[PBEsol on HSE06 geometries] wurtzite aluminum nitride, Ca(Al)-Ca(Al) associate, charge -1, spin 1/2, about Cs symmetry, nucleus: Ca with 5 N at 2.17 to 2.81 Å, part of the defect, 2.27 Å from the atom with the most spin: C_Q(⁴³Ca) = -3.50 MHz, local spin population from Voronoi analysis = 0.012 electrons
[r2SCAN ΔSCF on r2SCAN+rVV10 geometries] clean Ni(111) surface, N atom (in C2H6N; bonded to 2 C, and to 2 Ni of the surface) of the adsorbed product of the step Ti(NMe2)4 → Ti(NMe2)3* + NMe2*, θ = 1.20 nm⁻² (remark: not checked against measurements; the product may have lower forms): N 1s BE shift vs. N bonded to 2 C and Ti in Ti(NMe2)4(g) (adsorbate-free surface WF added) = 0.19 eV, initial-state part of the N 1s shift (relative to N bonded to 2 C and Ti in gaseous Ti(NMe2)4, after adding the adsorbate-free surface's work function) = 2.59 eV, final-state (screening) part of the N 1s shift (relative to N bonded to 2 C and Ti in gaseous Ti(NMe2)4, after adding the adsorbate-free surface's work function) = -2.40 eV
[r2SCAN+rVV10] bare ZrN(100) following bromine adsorption, 2.4 × 10¹⁴ cm⁻² Br added, 0.84 nm² surface cell: number of broken back bonds per cell = 0
[TASK on r2SCAN geometries] GaAlAs2 (P-4m2) with C on 3.12% of the As sites (6.8×10²⁰ cm⁻³), ordered alloy, periodic array of neutral dopants, at the undoped r2SCAN lattice, no spin-orbit coupling (remark: not checked against measurements): distance of E_F below the VB edge (undoped host, equal number of holes, jellium countercharge) = 0.192 eV
[hybrid DFT (HSE06)] one Cl atom replacing one O atom in a-InGaZnO4 cooled at a rate of 270 K ps⁻¹, O site coordinated by one Ga (1.87 Å), two Zn (2.03, 2.05 Å) and one In (2.26 Å) in the pristine host (remark: a learned potential made the glass; not checked against measurements; one site in one model; one of its charges may have a lower form; includes a lasting rearrangement of the glass; in a larger cell the conduction band may take its electrons): E_CBM - E(+1/−1) = -0.33 eV
[harmonic transition-state theory on RPBE//rev-vdW-DF2] the reaction SiH3Cl* → SiH2Cl* + H* on Si-terminated IrSi(011) (axes b < a < c) precovered with 19.1 Ir per nm², 1.57 nm² cell (remark: it may split as it lands; the saddle is mainly another motion than the bond's breaking): log10 k_f(200 °C) in s⁻¹ = 10.1, log10 k_f(300 °C) in s⁻¹ = 10.4, log10 k_f(400 °C) in s⁻¹ = 10.7
[LAK on r2SCAN geometries] a-InGaZnO (In:Ga:Zn = 1:3:6), O atom (of those within 4 Å) whose 1s level changes most at interstitial H (charge -1) (remark: such values missed their lab check; a learned potential made the glass; some sites include a lasting rearrangement of the glass; most sites probably have a lower form): site-averaged magnitude of C_Q for ¹⁷O (32 sites) = 3.58 MHz, smallest absolute ¹⁷O NQCC (C_Q) of 32 oxygen sites = 1.18 MHz, largest absolute ¹⁷O NQCC (C_Q) of 32 oxygen sites = 5.49 MHz, 1σ dispersion in the magnitude of C_Q (e²qQ/h) for ¹⁷O over 32 sites = 1.12 MHz, ¹⁷O C_Q magnitude (mean of the 5 sites with 2 Ga and 1 Zn neighbors) = 4.42 MHz, ¹⁷O C_Q magnitude (mean of the 9 sites with 1 Ga and 2 Zn neighbors) = 4.28 MHz
[hybrid DFT (HSE06)] Sn_W + H adatom pair in a suspended 2H-WS2 monolayer: most positive stable charge state = 1 e, lowest stable charge state = -1 e
[DFT (r2SCAN)] MgZn7Se8 in F-43m, W(i), alloy with an ordered atomic arrangement (remark: the spin is unsure; a lower state may be missing): number of singly occupied orbitals in the +3 charge state = 3, number of singly occupied orbitals in the +2 charge state = 2, number of singly occupied orbitals in the +1 charge state = 1, number of singly occupied orbitals in the 0 charge state = 0.0, local magnetic moment on the W atom in charge state +3, within its PAW sphere = 2.35 μB, local magnetic moment on the W atom in charge state +2, within its PAW sphere = 1.59 μB
[HSE06 on r2SCAN geometries] beta-Ga2O3 (C2/m) containing 1.6×10²¹ manganese atoms per cubic centimeter in place of 4.17% of its gallium atoms, uncharged dopants in a regular array, each next to 6 oxygen atoms, r2SCAN lattice as before doping, mirror-only site symmetry, SOC ignored (remark: not checked against measurements; another form is close in energy, and other methods may prefer it): magnetic moment per impurity atom = 4 μB, site-projected magnetic moment of Mn = 3.76 μB, mag. moment on the atoms bonded to Mn = 0.08 μB
[r2SCAN+rVV10] centrosymmetric orthorhombic (Pbcn) HfO2 with Al dopants on 12.5% and Mo dopants on 6.25% of the metal sites, fully relaxed, single Hf26Al4Mo2O64 SQS: effective coordination number around Al = 5.4, average bond length of Al = 1.934 Å, effective coordination number around Hf = 5.7, average bond length of Hf = 2.072 Å, effective coordination number around Mo = 5.0, average bond length of Mo = 1.872 Å
[hybrid DFT (HSE06)] α-alumina, Ca(Al)-Cu(i) associate, charge +1, spin 1/2, about C1 symmetry, nucleus: O with 1 Cu at 1.91 Å and 4 Al at 1.91 to 2.10 Å, 1.91 Å from the atom with the most spin: l = 1 component of the spin population in the atom's PAW sphere = 0.066 electrons
[binary-encounter-Bethe (BEB) theory on G0W0 levels//ωB97X-D3(BJ)] gaseous Mo(C2H4)(CO)3, name: tricarbonyl(ethylene)molybdenum (remark: not checked against measurements): σ_max (total electron-impact ionization) = 21.6 Å², electron energy at the peak of the ionisation cross section = 78 eV
[r2SCAN molecular dynamics] reconstructed clean m-HfO2(001) surface, subsequently with O exchanged for 2 F (0.9 per nm²), recoil ejection of Hf from the surface, kick along the outward normal to the Hf atom, which has 5 Hf-O and 1 Hf-F bonds to the surface and lies 1.20 Å below the highest atom, 1.06 nm² cell at 0 K, one trajectory after a recoil of 18.36 eV, the departing fragment being the kicked atoms with any ligands that hung on them, less any that have broken away: sum of the atomic-sphere magnetic moments of the departing fragment at 13.32 fs = 0.00 μB, sum of the atomic-sphere magnetic moments of the departing fragment at 24.37 fs = 0.00 μB, sum of the atomic-sphere magnetic moments of the departing fragment at 38.99 fs = 0.00 μB, sum of the atomic-sphere magnetic moments of the departing fragment at 52.48 fs = 0.00 μB, sum of the atomic-sphere magnetic moments of the departing fragment at 70.02 fs = 0.00 μB, sum of the atomic-sphere magnetic moments of the departing fragment at 89.62 fs = 0.00 μB
[DFT (r2SCAN)] 4H-silicon carbide in P63mc, boron on the silicon site next to vanadium on the silicon site, ground-state configuration in each charge state (remark: not checked against measurements): lowest of the three principal elastic dipole components, charge -1, Fermi level pinned to the VBM (positive = lattice dilation) = -5.3 eV, intermediate principal value of the elastic dipole tensor (positive = expansive) for charge state -1, Fermi level at the VBM = -4.0 eV, maximum principal elastic dipole, charge -1, E_F − E_VBM = 0 (positive for expansion) = -2.0 eV
[r2SCAN ΔSCF on r2SCAN+rVV10 geometries] bare Ge(100) slab with p(2×2) dimer buckling, surface Ge atom (bonded to 3 Ge, and to Al of the adsorbate; 0.2 Å below the adsorbate-free surface's top heavy atom) beside intact adsorbed AlEt3, θ = 0.78 nm⁻² (remark: its lab check passed, but had no case like this; a 3p hole stands in for the 3d one; at best metastable, as a reacted form is lower): Ge 3d5/2 core ionization energy (relative to the vacuum level of the surface with no adsorbate, calibrated using one experimental peak) = 33.41 eV, Ge 3d5/2 CLS relative to the substrate component = -0.39 eV, Ge 3d5/2 core-level shift excluding final-state screening, relative to the same line of the substrate = -0.42 eV, ΔBE_final(Ge 3d5/2) vs. substrate peak = 0.03 eV
[r2SCAN + T-matrix] c-boron nitride, As(i), q = +3 (remark: not checked against measurements; the defect's scattering is probably a little low; a charged defect's resonance can depend on the cell's size): f_res,min from the phonon scattering phase shifts, sharp or broad resonance = 7.4 THz
[rev-vdW-DF2] CH3CH2O on CO-precovered Ru(0001) (9.8 CO/nm²), surface cell area 1.02 nm² (remark: this method missed its lab check on clean surfaces): formation energy taking CH4(g), H2O(g) and H2(g) as reference states = 0.75 eV, coverage-induced change in adsorption energy from the clean surface (positive if weaker) = 0.05 eV
[rev-vdW-DF2//r2SCAN+rVV10] copper (100) surface, bare before adsorption, with 1.0 × 10¹⁴ S atoms/cm² adsorbed, reaction 1/2 S2(g) → S(surface), 1.01 nm² surface cell (remark: r2SCAN+rVV10 missed its lab check): ΔE_r averaged over coverage from 0 to this value = -2.47 eV
[DFT (r2SCAN)] cobalt disilicide in Fm-3m, iridium diffusion via vacancies, from substitutional Ir on the Si sublattice plus an Si vacancy, the most stable pair having Ir on an Co site (remark: not checked against measurements; the host rearranges differently round the pair and the lone vacancy): binding energy of the solute–vacancy pair (positive values mean binding) = 0.52 eV
[r2SCAN with a full core hole] a-InGaZnO (In:Ga:Zn = 5:1:6), O atom (neighbours Zn at 1.96 Å (which has 4 O), Zn at 1.98 Å (4 O), Zn at 2.03 Å (4 O), In at 2.20 Å (5 O); 2.44 Å from the defect) at an O vacancy (charge 0; the missing O was bonded to 2 In and 2 Zn; nearest metals In at 1.6 Å, In at 1.9 Å, Zn at 2.3 Å, Zn at 2.7 Å and Zn at 2.9 Å), broadened by 1 eV, energy scale aligned to the experimental peak of ZnO (remark: not checked against measurements; a learned potential made the glass): height of the only peak in the O K-edge absorption cross-section = 1.32 Mb
[ωB97M-V/SMD//B3LYP-D4] Si–O bond cleavage in water of the SiON model cluster Si(NH2)3–OSiH3 by two equivalents of HF, associative reaction path, 1 M etchant as a preformed complex, 3 added explicit waters (remark: this method missed its lab check): electronic energy of the reactant complex relative to the isolated reactants = -71.8 kJ/mol, relative electronic energy of TS1 (Si–F formation and H transfer, separated reactants set to zero) = -63.4 kJ/mol, electronic energy of the first intermediate (adduct) relative to the separated reactants = -124.4 kJ/mol, TS2 electronic energy (H transfer, vs. free reactants) = -116.9 kJ/mol, electronic energy ΔE of intermediate 2 (adduct) referenced to the free reactants = -155.5 kJ/mol, electronic energy of transition state 3, where the silicon–fluorine bond forms, relative to infinitely separated reactants = -130.1 kJ/mol
[r2SCAN+rVV10] cluster of 5 tungsten atoms on the (101) face of α-cristobalite SiO2 bearing 4.9 silicon-hydrogen bonds per square nanometer, lowest-energy geometry found, no chemical reaction with the support (remark: this method missed its lab check; rests on an intact structure that is metastable against reacting with the surface): energy per atom to break the cluster up completely into isolated adatoms on the surface = 3.76 eV, reaction energy for cluster(N) → cluster(N−1) + isolated adatom, all adsorbed = 5.90 eV, energy per atom above the bulk-metal reference = 4.17 eV, binding energy per atom relative to free atoms (positive = bound) = 4.18 eV, fragmentation energy, N → 3 + 2 atoms, both fragments adsorbed = 7.15 eV
[harmonic transition-state theory on optB88-vdW//rev-vdW-DF2] reaction Ti(N(CH3)2)3(Cp)* → Ti(CH3NCH2)(N(CH3)2)2(Cp)* + H* on Si-terminated C54-TiSi2(111) precovered with 8.8 Cl per nm², surface cell area 1.82 nm² (remark: the same calculation in rev-vdW-DF2 missed its lab check on clean surfaces' barriers; the surface itself rearranges; the layer rearranges into a lower form than its reference; an adsorbed state may be short-lived; counts from the reactant's rearranged layer; may include a further rebuilding of the surface; only an estimate, as no saddle converged; may be too fast, as any rise to the separated fragments isn't counted): log10 k_f(200 °C) in s⁻¹ = 8.6, log10 k_f(300 °C) in s⁻¹ = 9.2, log10 k_f(400 °C) in s⁻¹ = 9.5
[r2SCAN+rVV10] hydroxylated (111) surface of MgO with a bridging OH coverage of 13.1 nm⁻², C atom (bonded to 3 H and N; C-N 1.44 Å; one of 2 alike) of intact adsorbed Hf(NMe2)4, θ = 1.09 nm⁻²: min. C-H bond distance = 1.09 Å, largest bond length d(C–H) = 1.10 Å, z − z(top heavy atom of the adsorbate-free surface) = 5.8 Å
[DFT (r2SCAN)] vanadium disilicide in P6222, free-standing (10-10) slab, 1.13 nm thick,, 17-layer slab, Si-terminated on both sides, outermost Si–Si interlayer spacing 0.64 Å before relaxation, transport along [0001] at 300 K (remark: not checked against measurements; magnetic here, unlike the bulk, perhaps spuriously; functionals differ widely on its moments): conductance per unit width in the ballistic limit = 2.95 G₀/nm, Sharvin conductance per unit cross section G_Sh/A = 0.201 ×10¹⁵ S/m², (G_bal/A)/(G_bal/A)_bulk = 0.500, σ/σ_bulk in the constant relaxation time approximation with τ = τ_bulk = 0.233, relative contribution of the majority spin channel to the total ballistic conductance = 35 %
[rev-vdW-DF2] H/Si(110) (H-capped everywhere but the reacting site), band of the Si-H stretch of SiH bonded to three Si (4 modes per cell) at the reacting site after the step SiCl4(g) → SiCl3* + Cl* (at two bonded surface atoms (bare Si and bare Si)), cell area 1.3 nm² (remark: not checked against measurements; the product may have lower forms): IR intensity per cell with the field normal to the surface = 13 km/mol
[r2SCAN+rVV10] BPSG with an atomic ratio B:P:Si = 3:2:14 (modeled as Si28B6P4O75), reaction Si-O + CH3OH → Si-OCH3 + H-O of one molecule with one Si-O bond, one typical bond, r = 1.61 Å, θ(Si–O–Si) = 137°, nearest neighbors of attacked Si: 4 O, of leaving O: 2 Si (remark: the glass is a bond-switching model): ZPE(pre-reaction complex) − ZPE(free molecule) − ZPE(empty glass) = 0.12 eV, ΔE_ZPE for the reaction (starting from the free gas and the empty glass) = 0.07 eV
[HSE06 ΔSCF] orthorhombic Hf0.5Zr0.5O2(100) slab supported on non-crystalline SiO2, Zr atom (bonded to 1 H at 2.05 Å and 6 O at 2.05 to 2.42 Å; bonded to the added H; 1.4 Å into the orthorhombic Hf0.5Zr0.5O2 from the interface) at an O vacancy with added H (charge +1; 0.4 Å into the orthorhombic Hf0.5Zr0.5O2 from the interface) in a stack (remark: atoms' shifts narrowly missed their lab check; one small model of the interface; the alloy is an ordered stand-in; includes a wider rearrangement of the stack): change in the same atom's Zr 3d binding energy on introducing the defect = 0.29 eV
[ωB97M-V//ωB97X-D3(BJ)] gaseous PdCl2(tmeda), name: dichloro(tetramethylethylenediamine)palladium (remark: not checked against measurements; far from the other functionals): vertical ionization potential = 8.45 eV
[RPBE + harmonic transition-state theory on rescaled r2SCAN geometries and vibrations] Pd in Fm-3m, Ar migration by the interstitial mechanism, at rest Ar takes a site of Pd and pushes that atom out (remark: not checked against measurements; run without spin, though r2SCAN would give the crystal moments; the small cell strains the interstitial, raising its energy; the small cell strains the saddle, raising its energy; a lower path may have been missed; most of the impurity would be trapped at vacancies, so a measured diffusivity would be lower; reaching this path from the most stable site may cost more): log₁₀[D(100 °C)/(m² s⁻¹)] = -12.4, log₁₀[D(400 °C)/(m² s⁻¹)] = -10.3, log₁₀[D(800 °C)/(m² s⁻¹)] = -9.3, Arrhenius activation energy E_a of diffusion at 400 °C = 0.35 eV, log₁₀[D₀/(m² s⁻¹)] at 400 °C = -7.6
[PBEsol on HSE06 geometries] m-zirconia, N(O)-Ti(Zr) associate, charge +2, spin 1/2, on the O site with 3 Zr at a mean 2.09 Å, about C1 symmetry, nucleus: Zr with 7 O at 2.07 to 2.28 Å, 3.12 Å from the atom with the most spin: local spin population from Voronoi analysis = 0.009 electrons